Computed values

In the lab, GaN (P63mc) at ambient pressure shows a band gap of 3.44 eV (direct). With PBE, we obtain for the gallium nitride GaN (at 1.5 gigapascals) a computed band-gap energy of 1.63 eV.